Computed values

| formula | symmetry | method | heat of formation [eV/atom] |
|---|---|---|---|
| hexagonal Y₂O₂S | No. 164 | r²SCAN | -3.5 |
| CeCuSi | No. 194 | GGA-PBE | -0.6 |